Computed values

According to TASK, P on Si's site near the interface of SiO2 on Si(001) (model 3) (0.3 Å into the Si from interface 1) (remark: one site in one model; shallow levels aren't counted) has a stable charge with the Fermi level at the VBM of Si of 1 e and a stable charge with the Fermi level at the CBM of Si of 0.00 e.

According to HISS, H interstitial near the interfaces of HfO2 on SiO2 on Si(001) (1.4 Å into the amorphous SiO2 from interface 1, the upper (001) face of Si against SiO2, bonded to 2 Si at charge +1, bonded to 1 Si at charge -1) (remark: one site in one model; shallow levels aren't counted; its rebonding leaves an atom further out short of a bond; its depth differs with its charge) has a stable charge with the Fermi level at the VBM of Si of 1 e and a stable charge with the Fermi level at the CBM of Si of -1 e.

At the HSE06 hybrid DFT level, an O vacancy near the interfaces of ZrO2 over SiO2 on Si(001) (1.8 Å into the amorphous ZrO2 from interface 3, the second interface of SiO2 with ZrO2, at a site bonded to 3 Zr) (remark: one site in one model; shallow levels aren't counted; a lower structure may be missing) shows a stable charge with the Fermi level at the VBM of Si of 2 e and a stable charge with the Fermi level at the CBM of Si of 1 e.